Relaxed structures from a DFT study of Hf on Si's site near the interface of HfO2 on Si(001)

They can include metastable forms and reference structures, such as a clean host or a free molecule. Learned potentials proposed many of the starting structures, and made any amorphous part.

A periodic cell (H4Hf40O90Si103), relaxed in r2SCAN:
237
Lattice="10.8885 0 0 0 10.8885 0 -0.3885 -0.5417 31.6355" pbc="T T T"
O 1.58 9.536 0.07
O 1.03 4.247 0.152
Si 0.1 10.247 0.314
Si 5.435 10.783 0.403
Si 2.232 3.136 0.524
Si 7.364 3.261 0.748
Si 10.842 5.364 0.705
Si 2.457 8.27 0.672
Si 5.85 5.138 0.76
Hf 8.334 8.972 0.992
Si 1.086 1.273 1.657
Si 6.437 1.452 1.884
Si 9.254 4.102 1.889
Si 3.869 4.23 1.868
Si 4.004 9.526 1.856
Si 1.076 6.92 2.006
Si 6.85 6.879 1.993
Si 7.956 0.009 2.964
Si 10.355 8.278 3.05
Si 2.505 0.009 3.115
Si 10.658 2.638 3.111
Si 5.312 8.149 3.245
Si 5.077 2.76 3.255
Si 2.509 5.533 3.258
Si 8.016 5.44 3.388
Si 1.041 9.508 4.418
Si 9.261 1.306 4.468
Si 1.14 4.054 4.502
Si 6.658 9.591 4.508
Si 3.798 1.342 4.588
Si 6.549 4.054 4.594
Si 3.88 6.849 4.608
Si 9.388 6.835 4.646
Si 5.241 -0.005 5.888
Si 10.65 -0.009 5.854
Si 2.47 2.722 5.925
Si 7.941 2.67 5.889
Si 5.221 5.448 5.95
Si 10.72 5.417 5.93
Si 2.44 8.202 5.865
Si 7.963 8.2 5.913
Si 9.312 4.057 7.238
Si 3.847 9.529 7.227
Si 6.589 1.337 7.287
Si 1.103 1.353 7.251
Si 3.857 4.074 7.297
Si 1.175 6.793 7.29
Si 6.598 6.835 7.265
Si 9.325 9.531 7.284
Si 2.504 0.006 8.587
Si 5.236 2.709 8.646
Si 10.66 2.717 8.624
Si 7.973 5.45 8.586
Si 5.204 8.167 8.61
Si 10.68 8.154 8.638
Si 7.955 -0.017 8.658
Si 2.523 5.441 8.675
Si 3.848 1.339 9.989
Si 9.327 1.364 10.001
Si 1.141 4.058 10.012
Si 6.628 4.104 9.96
Si 3.909 6.797 10.021
Si 9.323 6.773 9.997
Si 1.185 9.521 9.969
Si 6.563 9.503 9.999
Si 10.731 0.008 11.324
Si 7.989 2.769 11.332
Si 7.913 8.102 11.341
Si 5.198 -0.018 11.362
Si 2.51 2.695 11.378
Si 5.281 5.418 11.366
Si 10.692 5.428 11.386
Si 2.538 8.171 11.351
Si 6.559 1.441 12.615
Si 9.329 9.505 12.571
Si 3.913 4.046 12.712
Si 1.222 6.782 12.711
Si 1.171 1.338 12.784
Si 9.344 4.074 12.783
Si 6.605 6.741 12.799
Si 3.864 9.499 12.778
Si 7.971 0.06 13.8
Si 10.67 8.159 13.944
Si 5.252 2.708 14.124
Si 2.632 5.427 14.091
Si 5.204 8.098 14.136
Si 2.527 -0.015 14.182
Si -0.142 2.743 14.164
Si 7.981 5.384 14.199
Si 6.678 9.6 15.148
Si 9.23 1.331 15.3
Si 9.466 6.771 15.408
Si 1.11 9.426 15.414
Si 1.308 4.097 15.519
Si 3.956 1.307 15.563
Si 6.585 4.029 15.6
Si 3.917 6.733 15.64
Si 8.117 8.352 16.426
Si 10.331 -0.275 16.55
Si 5.554 -0.013 16.75
Si 0.339 5.874 16.719
Si 1.979 7.633 16.657
Si 7.672 2.3 16.786
Si 2.919 2.967 16.897
Si 5.146 5.209 17.108
O 9.182 9.498 17.2
O 6.629 1.114 17.338
O 6.994 7.66 17.338
O 4.036 4.024 17.583
O 10.614 0.425 18.021
H 8.368 2.851 17.976
O 5.018 9.888 17.972
H 2.162 8.076 18.059
O -0.004 5.42 18.235
O 2.375 2.317 18.301
O 5.75 5.755 18.54
Hf 5.995 7.993 19.041
Hf 9.26 10.216 19.303
O 7.742 8.975 19.423
Hf 1.022 1.386 19.465
O 1.697 10.285 19.548
O 3.928 7.873 19.595
Hf 3.701 9.986 19.703
O 10.605 2.831 19.802
O 8.117 0.882 19.886
O 8.6 6.144 19.857
O 4.361 1.046 19.953
O 6.003 3.007 20.029
Hf 10.14 4.851 19.974
Hf 3.976 3.153 20.217
O 10.141 8.73 20.308
Hf 6.85 4.945 20.441
O 2.516 4.547 20.507
O 5.51 9.706 20.632
O 8.53 3.77 20.666
O 10.515 0.365 20.788
Hf 6.281 0.863 20.776
O 6.539 7.118 20.755
O 2.123 1.959 21.079
O 4.848 5.047 21.073
Hf 3.376 6.603 21.153
Hf 8.408 7.834 21.169
Hf 9.24 2.001 21.383
Hf 0.891 9.568 21.479
O 0.375 5.266 21.553
O 1.555 7.631 21.598
O 2.982 10.056 21.637
O 7.63 9.901 21.906
O 7.335 1.933 22.179
O 4.107 2.856 22.261
Hf 1.692 3.794 22.291
O 9.169 6.346 22.426
O 4.444 7.662 22.359
O 6.93 4.947 22.501
O -0.19 2.809 22.574
O 5.286 0.446 22.661
Hf 3.236 0.85 22.748
Hf 5.724 9.101 22.779
O 10.219 8.729 22.856
O 3.085 5.41 22.956
Hf 0.192 6.756 23.007
Hf 5.067 4.51 23.249
O 1.12 -0.261 23.264
O 7.448 7.961 23.261
O 9.261 0.757 23.39
O 2.078 2.24 23.69
Hf 8.659 9.75 23.713
Hf 7.856 6.008 24.021
Hf 0.251 1.45 24.089
Hf 6.807 1.484 24.081
O 0.907 5.022 24.059
O 6.108 3.274 24.444
O 1.685 7.704 24.371
O 3.359 -0.304 24.486
O 5.745 5.993 24.549
O 6.715 10.355 24.482
O 9.971 6.642 24.846
O 5.036 8.565 24.809
Hf 2.674 5.967 24.958
O 3.71 4.199 25.119
O 8.594 4.412 25.191
Hf 1.737 9.548 25.291
O 5.125 1.354 25.549
O 0.292 2.816 25.563
O 8.047 1.515 25.741
Hf 10.558 4.762 25.745
O 8.936 9.584 25.696
O 0.773 0.351 25.797
O 7.68 7.008 25.874
Hf 4.85 10.279 25.913
Hf 5.719 7.252 26.171
Hf 4.402 2.969 26.457
O 1.442 5.615 26.535
O 3.701 6.798 26.531
Hf 9.444 7.748 26.566
Hf 7.796 3.289 26.795
O 0.404 8.634 26.78
O 3.134 9.484 26.806
O 5.949 4.209 26.932
O 6.283 9.209 27.101
Hf 8.056 -0.134 27.283
O 9.769 3.346 27.342
Hf 0.512 1.75 27.375
O 2.538 2.661 27.373
O 9.918 5.923 27.5
O 4.547 0.37 27.928
O 9.872 0.426 27.861
O 7.106 1.723 27.965
Hf 2.322 6.628 28.113
O 6.242 6.771 28.245
O 8.862 8.873 28.192
O 1.478 0.167 28.567
O 3.683 5.296 28.733
Hf 0.005 9.621 28.716
O 4.75 2.975 28.838
O 7.884 4.33 28.792
Hf 3.224 9.938 28.849
Hf 5.877 4.909 28.916
Hf 10.073 4.553 28.971
O 1.804 8.431 28.993
O 0.513 2.939 29.075
O 7.033 -0.377 29.192
Hf 2.501 3.614 29.169
O 1.176 5.324 29.173
Hf 5.687 1.2 29.289
O 4.589 8.571 29.344
Hf 6.547 8.557 29.285
O 10.211 10.265 30.476
O 4.459 0.046 30.628
Si 9.709 7.356 30.584
O 8.054 7.621 30.647
O 2.678 2.461 30.766
O 5.473 5.04 30.827
H 7.138 2.368 30.887
O 9.782 5.576 30.93
H 2.668 6.941 31.189
O 6.314 9.226 31.593

A periodic cell (H4Hf40O90Si103), relaxed in r2SCAN:
237
Lattice="10.8885 0 0 0 10.8885 0 -0.3885 -0.5417 31.6355" pbc="T T T"
O 0.941 4.159 0.132
O 1.216 9.266 0.082
Si 10.823 10.302 0.335
Si 5.39 10.768 0.374
Si 2.184 3.081 0.506
Si 2.297 8.169 0.631
Si 7.279 3.194 0.73
Si 5.642 4.99 0.716
Si 10.727 5.213 0.74
Hf 8.382 9.077 0.97
Si 1.071 1.22 1.608
Si 3.912 9.46 1.736
Si 6.894 6.715 1.793
Si 6.362 1.398 1.902
Si 9.18 3.951 1.929
Si 3.768 4.125 1.925
Si 1.006 6.789 1.994
Si 7.894 -0.01 3
Si 10.324 8.217 3.001
Si 2.479 -0.044 3.072
Si 10.651 2.539 3.112
Si 5.324 8.108 3.08
Si 5.015 2.691 3.286
Si 7.963 5.358 3.349
Si 2.446 5.465 3.283
Si 1.009 9.456 4.37
Si 9.241 1.254 4.482
Si 1.087 3.985 4.513
Si 3.894 6.808 4.524
Si 6.598 9.528 4.467
Si 3.748 1.255 4.59
Si 6.497 4.007 4.587
Si 9.331 6.782 4.593
Si 10.627 -0.075 5.841
Si 2.441 8.161 5.804
Si 5.198 -0.078 5.878
Si 7.916 2.637 5.877
Si 2.43 2.657 5.921
Si 5.184 5.414 5.928
Si 10.668 5.376 5.905
Si 7.917 8.145 5.876
Si 1.067 1.295 7.247
Si 9.277 4.023 7.233
Si 1.16 6.75 7.239
Si 6.564 6.792 7.249
Si 3.808 9.476 7.221
Si 6.562 1.284 7.257
Si 3.823 4.027 7.272
Si 9.29 9.473 7.256
Si 7.934 -0.059 8.634
Si 2.475 -0.04 8.582
Si 5.214 2.667 8.619
Si 10.632 2.677 8.611
Si 2.494 5.4 8.648
Si 7.943 5.416 8.578
Si 5.176 8.124 8.598
Si 10.666 8.109 8.604
Si 6.601 4.063 9.945
Si 3.828 1.302 9.972
Si 9.301 1.324 9.986
Si 1.118 4.022 9.995
Si 9.308 6.737 9.978
Si 3.88 6.754 10.005
Si 1.156 9.478 9.957
Si 6.541 9.467 9.981
Si 5.183 -0.047 11.348
Si 10.711 -0.025 11.313
Si 7.97 2.736 11.319
Si 2.519 8.136 11.339
Si 7.901 8.073 11.322
Si 2.495 2.664 11.361
Si 5.259 5.382 11.352
Si 10.676 5.396 11.373
Si 6.544 1.411 12.607
Si 9.311 9.475 12.562
Si 3.896 4.015 12.702
Si 1.204 6.752 12.702
Si 1.158 1.308 12.769
Si 9.329 4.045 12.77
Si 6.591 6.712 12.78
Si 3.85 9.47 12.764
Si 7.96 0.034 13.795
Si 10.659 8.136 13.937
Si -0.15 2.719 14.149
Si 5.243 2.687 14.116
Si 2.62 5.403 14.08
Si 5.197 8.075 14.123
Si 2.52 -0.039 14.172
Si 7.971 5.363 14.188
Si 6.669 9.576 15.146
Si 9.225 1.308 15.288
Si 9.454 6.753 15.403
Si 1.101 9.406 15.408
Si 1.299 4.076 15.51
Si 3.95 1.287 15.555
Si 6.576 4.015 15.593
Si 3.909 6.711 15.627
Si 8.119 8.343 16.431
Si 10.331 -0.284 16.552
Si 1.973 7.613 16.648
Si 5.553 -0.024 16.746
Si 0.331 5.855 16.709
Si 7.672 2.287 16.772
Si 2.918 2.954 16.886
Si 5.143 5.201 17.11
O 9.181 9.491 17.204
O 6.633 1.1 17.326
O 7.002 7.658 17.356
O 4.032 4.012 17.572
O 10.619 0.423 18.02
H 8.375 2.836 17.961
O 5.022 9.888 17.978
H 2.165 8.048 18.052
O -0.01 5.412 18.229
O 2.367 2.301 18.281
O 5.738 5.754 18.543
Hf 5.999 8.001 19.052
Hf 9.265 10.232 19.308
O 7.742 8.995 19.438
Hf 1.03 1.399 19.471
O 3.934 7.891 19.604
O 1.709 10.299 19.555
Hf 3.716 10.007 19.713
O 10.611 2.842 19.809
O 8.129 0.899 19.908
O 8.611 6.158 19.871
O 4.387 1.063 19.972
O 6.024 3.027 20.048
Hf 10.148 4.862 19.98
Hf 4.004 3.169 20.247
O 10.144 8.748 20.315
O 2.539 4.567 20.516
Hf 6.864 4.956 20.467
O 5.515 9.716 20.648
O 8.544 3.786 20.691
O 10.527 0.38 20.794
Hf 6.3 0.861 20.813
O 6.547 7.126 20.764
O 2.146 1.986 21.077
O 4.865 5.067 21.099
Hf 3.387 6.624 21.162
Hf 8.412 7.853 21.177
Hf 9.252 2.013 21.403
Hf 0.903 9.59 21.485
O 0.385 5.29 21.553
O 1.564 7.652 21.595
O 2.991 10.076 21.644
O 7.622 9.943 21.927
O 7.345 1.953 22.219
O 4.143 2.871 22.283
Hf 1.702 3.822 22.296
O 9.176 6.372 22.438
O 4.453 7.683 22.378
O 6.945 4.955 22.533
O -0.171 2.835 22.576
O 5.297 0.457 22.683
Hf 3.251 0.866 22.759
Hf 5.727 9.121 22.811
O 10.228 8.761 22.861
O 3.097 5.436 22.963
Hf 0.2 6.785 23.008
O 1.147 -0.234 23.273
Hf 5.074 4.543 23.274
O 7.462 7.993 23.27
O 9.304 0.772 23.383
O 2.1 2.268 23.688
Hf 8.67 9.782 23.722
Hf 7.872 6.044 24.042
Hf 0.273 1.48 24.094
Hf 6.803 1.526 24.126
O 0.918 5.062 24.063
O 1.695 7.743 24.352
O 3.4 -0.299 24.484
O 6.088 3.315 24.53
O 6.736 10.398 24.519
O 5.776 6.024 24.567
O 5.087 8.58 24.837
O 9.989 6.682 24.856
Hf 2.678 6.017 24.961
O 3.727 4.264 25.125
O 8.612 4.455 25.213
Hf 1.757 9.581 25.284
O 0.327 2.872 25.543
O 5.13 1.377 25.576
O 8.081 1.564 25.741
O 8.957 9.626 25.709
O 0.822 0.404 25.8
Hf -0.311 4.814 25.756
O 7.708 7.046 25.902
Hf 4.875 10.298 25.931
Hf 5.742 7.252 26.209
Hf 4.473 3.053 26.453
O 1.455 5.663 26.55
O 3.694 6.881 26.509
Hf 9.479 7.791 26.59
Hf 7.831 3.349 26.831
O 0.444 8.679 26.755
O 3.147 9.518 26.811
O 5.996 4.299 26.999
O 6.309 9.206 27.135
Hf 8.1 -0.084 27.282
O 9.836 3.417 27.342
Hf 0.593 1.845 27.352
O 2.602 2.737 27.377
O 9.96 5.991 27.545
O 9.909 0.529 27.832
O 4.591 0.363 27.932
O 7.123 1.748 27.95
Hf 2.338 6.684 28.11
O 8.964 8.92 28.222
O 6.256 6.776 28.304
O 1.536 0.261 28.541
O 3.72 5.333 28.608
Hf 0.035 9.761 28.673
O 4.795 2.982 28.828
O 7.936 4.294 28.773
Hf 3.235 9.978 28.843
Hf 10.151 4.591 28.991
Hf 5.906 4.925 29.039
O 1.774 8.501 29.012
O 0.597 3.008 29.059
O 7.081 -0.35 29.189
Hf 2.596 3.671 29.2
O 1.219 5.396 29.238
Hf 5.72 1.213 29.283
O 4.584 8.581 29.343
Hf 6.538 8.594 29.28
O 10.255 10.284 30.432
O 4.45 0.065 30.605
O 8.023 7.566 30.698
O 2.666 2.455 30.769
O 4.888 4.82 30.812
H 7.126 2.271 30.884
O 9.478 5.301 30.988
Si 7.805 5.942 31.041
H 2.53 6.885 31.133
O 6.316 9.272 31.567

A periodic cell (H4Hf40O90Si103), relaxed in r2SCAN:
237
Lattice="10.8885 0 0 0 10.8885 0 -0.3885 -0.5417 31.6355" pbc="T T T"
O 1.115 4.185 0.157
O 1.207 9.185 0.179
Si 10.772 10.171 0.369
Si 2.293 3.033 0.519
Si 5.914 4.96 0.749
Si 2.315 8.083 0.67
Si 7.4 3.033 0.767
Si 10.863 5.171 0.804
Hf 8.325 9.235 1.334
Si 1.125 1.168 1.59
Si 4.033 9.376 1.61
Si 6.451 1.114 1.749
Si 9.285 3.899 1.925
Si 3.966 4.056 1.88
Si 6.981 6.75 1.866
Si 1.112 6.715 2.096
Si 2.618 10.808 2.989
Si 10.774 2.527 3.128
Si 5.394 8.071 3.077
Si 10.462 8.183 3.066
Si 8.043 0.066 3.238
Si 5.239 2.561 3.199
Si 2.623 5.381 3.279
Si 8.092 5.347 3.356
Si 1.156 9.441 4.374
Si 3.876 1.228 4.532
Si 1.221 3.956 4.526
Si 3.988 6.786 4.546
Si 6.686 9.479 4.497
Si 9.415 1.319 4.613
Si 6.62 3.961 4.556
Si 9.443 6.751 4.635
Si 2.539 8.133 5.829
Si 5.284 -0.101 5.878
Si 10.779 -0.1 5.876
Si 2.557 2.609 5.909
Si 8.019 2.662 5.938
Si 10.79 5.348 5.924
Si 5.3 5.375 5.91
Si 8.011 8.105 5.904
Si 3.907 9.452 7.236
Si 1.196 1.274 7.274
Si 6.653 1.262 7.263
Si 3.927 4 7.263
Si 9.387 4.028 7.276
Si 1.254 6.733 7.263
Si 6.657 6.751 7.265
Si 9.392 9.451 7.261
Si 2.577 -0.071 8.609
Si 8.024 -0.083 8.638
Si 5.302 2.642 8.627
Si 10.734 2.653 8.626
Si 8.036 5.402 8.612
Si 5.266 8.093 8.608
Si 10.748 8.085 8.623
Si 2.59 5.37 8.651
Si 3.913 1.284 9.989
Si 9.382 1.305 9.992
Si 1.204 4.005 10.009
Si 6.681 4.04 9.958
Si 3.959 6.731 10.014
Si 9.386 6.728 10.006
Si 6.624 9.445 9.988
Si 1.233 9.458 9.973
Si -0.109 -0.046 11.323
Si 8.041 2.71 11.33
Si 2.587 8.108 11.349
Si 7.97 8.055 11.342
Si 5.259 -0.071 11.358
Si 2.568 2.642 11.376
Si -0.14 5.375 11.387
Si 5.33 5.358 11.363
Si 6.604 1.393 12.62
Si 9.37 9.464 12.575
Si 3.957 3.999 12.716
Si 1.264 6.736 12.717
Si 1.218 1.292 12.778
Si 9.389 4.027 12.779
Si 6.65 6.693 12.791
Si 3.909 9.452 12.771
Si 8.008 0.013 13.808
Si 10.71 8.121 13.946
Si 5.293 2.666 14.13
Si 2.669 5.379 14.092
Si 5.246 8.052 14.13
Si 2.571 -0.059 14.18
Si -0.1 2.697 14.158
Si 8.02 5.339 14.197
Si 6.701 9.563 15.156
Si 9.262 1.297 15.294
Si 9.49 6.744 15.404
Si 1.143 9.396 15.418
Si 1.334 4.062 15.521
Si 3.983 1.278 15.57
Si 6.615 3.998 15.609
Si 3.947 6.698 15.633
Si 8.144 8.325 16.437
Si 10.359 10.59 16.552
Si 0.36 5.847 16.709
Si 2.007 7.598 16.652
Si 5.576 -0.039 16.755
Si 7.705 2.267 16.784
Si 2.939 2.942 16.903
Si 5.164 5.186 17.111
O 9.208 9.476 17.21
O 6.668 1.075 17.339
O 7.03 7.645 17.37
O 4.052 4.003 17.592
O 10.62 0.428 18.019
H 8.409 2.811 17.974
O 5.025 9.879 17.991
H 2.185 8.033 18.057
O -0.005 5.415 18.228
O 2.385 2.308 18.314
O 5.745 5.755 18.546
Hf 5.977 8.003 19.033
Hf 9.245 10.24 19.291
O 7.706 9.023 19.44
Hf 1.006 1.403 19.468
O 3.905 7.882 19.602
O 1.68 10.299 19.564
Hf 3.682 9.998 19.715
O 10.591 2.85 19.81
O 8.104 0.905 19.894
O 8.592 6.182 19.866
O 4.357 1.053 19.974
O 5.981 3.039 20.03
Hf 10.119 4.873 19.963
Hf 3.965 3.163 20.227
O 10.114 8.757 20.301
Hf 6.819 4.967 20.444
O 2.486 4.553 20.511
O 8.507 3.799 20.662
O 5.469 9.707 20.658
O 10.496 0.388 20.788
Hf 6.275 0.842 20.799
O 6.518 7.14 20.752
O 2.106 1.975 21.09
O 4.812 5.068 21.082
Hf 3.337 6.615 21.152
Hf 8.384 7.86 21.161
Hf 9.212 2.027 21.381
O 0.334 5.304 21.549
Hf 0.861 9.597 21.487
O 1.516 7.661 21.606
O 2.953 10.086 21.658
O 7.553 9.987 21.932
O 7.301 1.965 22.178
O 4.103 2.868 22.28
Hf 1.644 3.823 22.285
O 9.117 6.383 22.441
O 4.407 7.672 22.355
O 6.886 4.995 22.505
O -0.222 2.835 22.576
O 5.251 0.462 22.688
Hf 3.209 0.891 22.756
O 10.152 8.766 22.835
Hf 5.661 9.126 22.788
O 3.036 5.422 22.964
Hf 0.141 6.797 23.007
O 1.075 -0.256 23.298
Hf 5.031 4.537 23.264
O 7.397 8.021 23.267
O 9.245 0.786 23.37
O 2.035 2.274 23.692
Hf 8.609 9.798 23.712
Hf 7.784 6.071 24.022
Hf 0.215 1.474 24.093
Hf 6.755 1.543 24.077
O 0.836 5.066 24.056
O 1.628 7.744 24.38
O 3.303 -0.237 24.517
O 6.157 3.361 24.46
O 5.666 6.057 24.531
O 6.68 10.419 24.55
O 9.908 6.715 24.849
O 4.951 8.641 24.794
Hf 2.602 5.976 24.964
O 3.663 4.225 25.146
O 8.54 4.492 25.161
Hf 1.711 9.59 25.295
O 5.06 1.453 25.523
O 0.223 2.867 25.548
O 8.027 1.586 25.704
Hf 10.481 4.821 25.742
O 8.923 9.646 25.699
O 0.741 0.396 25.832
O 7.591 7.057 25.91
Hf 4.834 10.368 25.905
Hf 5.606 7.31 26.152
Hf 4.305 3.004 26.535
O 1.36 5.621 26.538
O 3.578 6.86 26.524
Hf 9.377 7.803 26.559
Hf 7.681 3.383 26.727
O 0.381 8.635 26.821
O 3.125 9.535 26.835
O 5.837 4.308 26.911
O 6.215 9.259 27.099
Hf 7.997 -0.035 27.253
O 9.678 3.432 27.314
Hf 0.433 1.876 27.356
O 2.414 2.758 27.42
O 9.836 6.001 27.49
O 4.517 0.463 27.895
O 9.827 0.507 27.863
O 7.054 1.799 27.895
Hf 2.178 6.677 28.112
O 5.883 6.905 28.22
O 8.795 8.914 28.212
O 1.486 0.267 28.584
O 7.759 4.39 28.706
Hf -0.008 9.761 28.651
O 4.695 3.047 28.778
O 3.53 5.362 28.776
Hf 3.193 10.063 28.827
Hf 5.766 4.993 28.904
Hf 9.904 4.642 28.966
O 1.819 8.523 29.019
O 7.001 -0.297 29.13
O 0.369 3.024 29.088
Hf 2.339 3.693 29.231
O 0.999 5.428 29.197
Hf 6.732 8.534 29.213
Hf 5.68 1.295 29.293
O 4.676 8.849 29.865
O 7.88 6.983 30.01
O 10.23 10.094 30.435
O 4.473 0.213 30.597
O 2.658 2.429 30.702
O 5.435 4.878 30.82
H 7.199 2.272 30.867
O 9.629 5.368 31.076
H 2.456 6.798 31.121
Si 8.676 6.783 31.398
O 6.589 9.076 31.362
Si 4.998 9.711 31.419

A periodic cell (H4Hf40O90Si103, charge -1, net moment 1 μB), relaxed in r2SCAN:
237
Lattice="10.8885 0 0 0 10.8885 0 -0.3885 -0.5417 31.6355" pbc="T T T"
O 1.502 9.521 0.116
O 1.064 4.218 0.18
Si 0.031 10.278 0.389
Si 5.447 10.753 0.389
Si 2.277 3.123 0.546
Si 10.837 5.301 0.722
Si 2.413 8.268 0.672
Si 7.379 3.239 0.761
Si 5.889 5.138 0.775
Hf 8.425 8.973 0.944
Si 1.12 1.277 1.65
Si 4.005 9.498 1.838
Si 6.448 1.418 1.883
Si 9.268 4.056 1.923
Si 3.907 4.225 1.872
Si 1.075 6.88 2
Si 6.914 6.88 1.99
Si 7.958 -0.037 2.964
Si 10.374 8.266 3.022
Si 2.525 0.001 3.11
Si 10.691 2.611 3.129
Si 5.333 8.128 3.227
Si 5.099 2.74 3.255
Si 2.528 5.516 3.255
Si 8.032 5.421 3.397
Si 1.053 9.49 4.403
Si 9.273 1.273 4.458
Si 1.154 4.045 4.508
Si 6.651 9.58 4.51
Si 3.813 1.325 4.588
Si 6.568 4.035 4.599
Si 3.898 6.838 4.598
Si 9.409 6.83 4.635
Si 10.664 -0.03 5.848
Si 5.248 -0.019 5.898
Si 7.962 2.648 5.886
Si 2.483 2.708 5.925
Si 5.233 5.434 5.945
Si 10.732 5.413 5.93
Si 2.456 8.192 5.856
Si 7.971 8.186 5.903
Si 1.111 1.337 7.246
Si 9.325 4.045 7.234
Si 3.852 9.516 7.23
Si 6.604 1.324 7.287
Si 3.868 4.061 7.295
Si 1.19 6.785 7.287
Si 6.61 6.822 7.26
Si 9.334 9.515 7.278
Si 2.509 -0.007 8.589
Si 5.249 2.698 8.645
Si 10.672 2.705 8.621
Si 7.983 5.437 8.582
Si 10.691 8.143 8.635
Si 5.214 8.154 8.607
Si 7.968 -0.03 8.656
Si 2.535 5.429 8.673
Si 3.856 1.328 9.986
Si 9.336 1.353 9.999
Si 1.15 4.048 10.01
Si 6.636 4.094 9.959
Si 3.918 6.786 10.021
Si 9.332 6.761 9.994
Si 1.189 9.511 9.971
Si 6.572 9.492 9.997
Si 10.737 -0.001 11.327
Si 7.997 2.759 11.33
Si 7.922 8.091 11.339
Si 2.545 8.161 11.35
Si 5.205 -0.028 11.359
Si 2.518 2.685 11.377
Si 5.289 5.408 11.367
Si 10.7 5.417 11.385
Si 6.565 1.432 12.614
Si 9.334 9.496 12.572
Si 3.919 4.038 12.712
Si 1.226 6.774 12.71
Si 1.177 1.33 12.783
Si 9.35 4.065 12.782
Si 6.612 6.733 12.799
Si 3.869 9.491 12.776
Si 7.975 0.051 13.801
Si 10.674 8.15 13.946
Si 5.258 2.7 14.123
Si 2.634 5.42 14.088
Si 5.21 8.091 14.135
Si 2.533 -0.024 14.182
Si -0.137 2.734 14.163
Si 7.987 5.375 14.2
Si 6.68 9.594 15.15
Si 9.234 1.322 15.299
Si 9.468 6.765 15.411
Si 1.113 9.42 15.417
Si 1.309 4.092 15.517
Si 3.959 1.301 15.562
Si 6.588 4.024 15.601
Si 3.919 6.726 15.637
Si 8.119 8.346 16.43
Si 10.333 -0.28 16.554
Si 0.341 5.866 16.723
Si 1.981 7.625 16.657
Si 5.555 -0.017 16.75
Si 7.676 2.294 16.785
Si 2.917 2.961 16.892
Si 5.145 5.204 17.108
O 9.184 9.491 17.202
O 6.634 1.108 17.334
O 6.993 7.654 17.339
O 4.032 4.019 17.574
O 10.611 0.422 18.023
H 8.375 2.843 17.975
O 5.016 9.885 17.971
H 2.168 8.066 18.06
O -0.003 5.415 18.239
O 2.36 2.309 18.286
O 5.741 5.753 18.539
Hf 5.991 7.993 19.042
Hf 9.255 10.221 19.308
O 7.737 8.978 19.418
Hf 1.021 1.391 19.471
O 3.925 7.877 19.597
O 1.697 10.289 19.551
Hf 3.701 9.992 19.71
O 10.601 2.834 19.802
O 8.114 0.889 19.887
O 4.366 1.051 19.947
O 8.598 6.143 19.855
O 6.005 3.012 20.039
Hf 10.138 4.854 19.984
Hf 3.979 3.156 20.242
O 10.136 8.735 20.312
O 2.516 4.55 20.511
Hf 6.851 4.947 20.453
O 5.509 9.708 20.633
O 8.531 3.773 20.68
O 10.511 0.369 20.787
Hf 6.281 0.859 20.786
O 6.537 7.117 20.751
O 2.123 1.964 21.08
O 4.847 5.051 21.081
Hf 3.374 6.609 21.162
Hf 8.401 7.842 21.174
Hf 9.24 2 21.394
Hf 0.89 9.575 21.486
O 0.375 5.274 21.556
O 1.555 7.639 21.6
O 2.983 10.059 21.64
O 7.632 9.908 21.899
O 7.333 1.929 22.187
O 4.101 2.862 22.273
Hf 1.69 3.804 22.302
O 9.168 6.357 22.423
O 4.448 7.667 22.361
O 6.93 4.959 22.508
O -0.192 2.818 22.576
O 5.274 0.447 22.663
Hf 3.223 0.849 22.767
Hf 5.721 9.112 22.792
O 10.225 8.742 22.862
O 3.082 5.419 22.963
Hf 0.191 6.765 23.015
O 1.123 -0.235 23.251
Hf 5.066 4.524 23.264
O 7.447 7.971 23.256
O 9.268 0.763 23.386
O 2.072 2.254 23.697
Hf 8.658 9.759 23.718
Hf 7.859 6.02 24.031
Hf 0.247 1.462 24.102
Hf 6.803 1.492 24.096
O 0.904 5.03 24.062
O 6.104 3.283 24.438
O 1.683 7.713 24.373
O 3.343 -0.289 24.501
O 6.719 10.36 24.47
O 5.747 6.008 24.554
O 9.963 6.652 24.841
O 5.024 8.584 24.808
Hf 2.671 5.975 24.974
O 3.709 4.209 25.131
O 8.588 4.419 25.191
Hf 1.722 9.547 25.321
O 5.126 1.362 25.559
O 0.292 2.824 25.574
O 8.045 1.524 25.741
O 8.94 9.597 25.694
O 0.758 0.357 25.8
Hf 10.551 4.769 25.752
O 7.679 7.031 25.871
Hf 4.832 10.29 25.929
Hf 5.718 7.273 26.181
Hf 4.394 2.974 26.478
O 1.441 5.628 26.543
O 3.697 6.816 26.534
Hf 9.447 7.761 26.58
Hf 7.792 3.304 26.812
O 0.407 8.633 26.782
O 3.12 9.494 26.818
O 5.94 4.221 26.929
O 6.275 9.227 27.086
Hf 8.048 -0.127 27.289
O 9.764 3.353 27.35
Hf 0.499 1.757 27.397
O 2.529 2.672 27.385
O 9.91 5.926 27.467
O 4.528 0.382 27.936
O 9.858 0.44 27.877
O 7.092 1.731 27.962
Hf 2.322 6.65 28.129
O 6.221 6.785 28.236
O 8.858 8.893 28.19
O 1.46 0.177 28.575
O 3.678 5.308 28.743
O 4.748 2.985 28.827
O 7.87 4.346 28.768
Hf -0.022 9.631 28.766
Hf 5.869 4.926 28.919
Hf 3.21 9.949 28.875
Hf 10.072 4.589 28.976
O 1.782 8.447 29.012
O 0.508 2.96 29.085
O 7.019 -0.366 29.183
Hf 2.492 3.625 29.185
O 1.175 5.342 29.176
Hf 5.678 1.208 29.297
O 4.556 8.558 29.324
Hf 6.532 8.563 29.312
O 10.202 10.263 30.502
O 4.449 0.036 30.622
Si 9.641 7.25 30.646
O 7.976 7.574 30.582
O 2.699 2.46 30.765
O 5.49 5.021 30.833
H 7.151 2.354 30.895
O 9.729 5.422 30.943
H 2.619 6.965 31.166
O 6.315 9.216 31.532
